Calculated properties

Task: estimate the DFT-PBE result for a (11-20) film of Hf (about 10 Å thick, with Sc for the outermost Hf).
Answer: density of states within about 0.2 eV of the Fermi level 0.871 states/eV per atom